With PET-OMat-S (machine-learned potential), we obtain for Ga$_{2}$InAs$_{3}$ [P3m1] a V/N of 25.8 Å³ per atom.